Calculations on SrOBr (C2/m) with rSCAN (remark: doubtful: it includes the strain energy of another functional's geometry) yield a ΔH_f of -2.3 eV atom⁻¹. With DFT (PBEsol), we obtain for Li3PS3 (R3m) a lowest Γ-point phonon frequency excluding acoustic modes (imaginary reported as negative) of 126.2 cm-1. Calculations on Sn2AuSb (R-3m) with r2SCAN meta-GGA yield an average volume per atom of 26 Å³/atom. With vdW-DF3-opt2, we obtain for HfTiSb (I4mm) a ΔH_f of -0.4 eV atom⁻¹. Calculations on Cu2IrMg (P4/mmm) with DFT-LDA yield a lowest Γ-point phonon frequency excluding acoustic modes (imaginary reported as negative) of 166.3 cm-1. With PET-OMAD-S (machine-learned potential), we obtain for GaAlBaTe4 (P-42m) a ΔH_f of -0.8 eV atom⁻¹. Calculations on TaBiCaBaO6 (R3) with MACE-MPA-0+D3(BJ) (machine-learned potential) yield a compression modulus of 116 GPa. With r²SCAN+SOC, we obtain for Cd3S2Se (Cmc21) a ΔH_f of -0.8 eV atom⁻¹.